First-principles data

Compound, Space group, Method, Energy of formation [eV/atom]
Cs3 H6 K2 Rb1, "C2/m, monoclinic", r2SCAN+rVV10, -0.28
Rh6 Ti1 Zr5, "C2/m, monoclinic", r2SCAN, -0.88
CaMnCuGe2, I-4m2, r2SCAN, -0.45
I8 Mn3 V1, "R-3m, rhombohedral", r2SCAN+U+rVV10, -0.83
Co2 Mn1 O8 P2, "P2_1/c, monoclinic", r2SCAN+U, -2.18
Ni1 O12 P3 Sr1 Ti1, "R3, rhombohedral", r2SCAN+U, -2.60
Cr1 Ni3 Rh4, "Pmma, orthorhombic", r2SCAN, -0.02
Hf2 N3 Nb1, "C2/m, monoclinic", r2SCAN, -1.65
Sr2Pd5Si4, Cmce, r2SCAN, -0.78
As2 Ba1 Pd1 Rh1, "I-4m2, tetragonal", r2SCAN, -0.83
Cr1 Rh6 Ta1, "P4/mmm, tetragonal", r2SCAN, -0.37
Na3Pu3TeS8, R-3m, r2SCAN, -1.54
In3 Pd2 Zr3, "P-62m, hexagonal", r2SCAN, -0.59
Fe1 I4 Na1, "I-4, tetragonal", r2SCAN+U+rVV10, -0.60
Cu5 Pd6 W1, "Cmmm, orthorhombic", r2SCAN, -0.07
palladium antimonide (PdSb), "P2_1/m, monoclinic", r2SCAN, -0.33